First-principles data

r2SCAN run on Cu2InPd [No. 123], V_Cu^0, 32-atom cell finished: density of states within about 0.4 eV of the Fermi level = 0.340 states/eV per atom
HSE12 run on C7Hf5Ti2 [No. 12], V_Hf^0 (site 1 of 3), 42-atom cell finished: density of states within about 0.4 eV of the Fermi level = 0.185 states/eV per atom
r²SCAN+rVV10 run on CaFe2Si2 [No. 139] finished: density of states within about 0.4 eV of the Fermi level = 0.508 states/eV per atom, spin polarisation near the Fermi level = 13.22 %, largest spin moment on one atom = 2.265 μB
M06-SX run on epsilon-NTa [No. 189], H_N, 1 in 18 finished: density of states within about 0.4 eV of the Fermi level = 0.097 states/eV per atom